Computed values

ScInBiO$_2$ [I4mm, tetragonal] by DFT (LDA) => theoretical bandgap 0.00 eV